r2SCAN ΔSCF predicts that a P–Cl defect pair (P_{S}–Cl_{S}) in 2H-molybdenum disulphide (2H polytype, at the measured lattice, charge 0, atom: Cl with 3 Mo at 2.46 Å, part of the defect) (remark: such values missed their lab check, which had only other elements) has a Cl 2p XPS chemical shift vs. Cl on the S site (q = +1) of -0.41 eV, an initial-state Cl 2p binding-energy shift with respect to the Cl_S defect with charge +1 of -0.43 eV and a final-state screening term in ΔEB(Cl 2p) relative to Cl_S(q = +1) of 0.02 eV.

r2SCAN ΔSCF predicts that a P–Cl defect pair (P_{Te}–Cl_{Te}) in cubic cadmium telluride (charge 0, atom: Cl with 3 Cd at 2.77 to 2.81 Å, part of the defect) (remark: such values missed their lab check, which had only other elements) has a Cl 2p XPS chemical shift vs. Cl on the Te site (q = +1) of -0.26 eV, an initial-state Cl 2p binding-energy shift with respect to the Cl_Te defect with charge +1 of -0.35 eV and a final-state screening term in ΔEB(Cl 2p) relative to Cl_Te(q = +1) of 0.09 eV.